Computed values

We ran MACE-MPA-0 (machine-learned potential) on SrSbO₃ [No. 12] and found that its atomic volume is 14.8 Å3/atom.